Calculated properties

compound	space group	method	energy separation ΔE to the next valence band [eV]
C24H24O2S6	P-1	r2SCAN+rVV10	0.86
SrSiN2	Cmce	r²SCAN	0.12
La3Au3Sb4	I-43d	r2SCAN+rVV10	0.00
C10H6BrN3S	P-1	r2SCAN+rVV10	0.08
Rb2TmYTe4	P2/m	r2SCAN+rVV10	0.00
Tl4GaBr5	I4/mmm	r2SCAN+rVV10	0.24
Rb3K2CuAs2	R-3m	r2SCAN+rVV10	0.00
In2O(TeO3)2	C2/c	r²SCAN	0.08